With r²SCAN+rVV10, we obtain for LiGe10MoTe8Se4 in P3m1, #156 a bulk modulus of 40 GPa.
With r²SCAN, we obtain for the H interstitial in RhIn3 in P42/mnm, #136 a binding energy of one added H atom of -0.41 eV, a volume that one added H atom takes up of -1.0 Å³ and a change of the cell's net moment with one H atom added of 0.00 μB.
With r²SCAN+rVV10, we obtain for KBaPdTaO6 in P63mc, #186 a theoretical band gap of 1.98 eV.
With r²SCAN, we obtain for Ra3GaN3 in P63/m, #176 a shear modulus of 16 GPa and a Young's modulus of 42 GPa.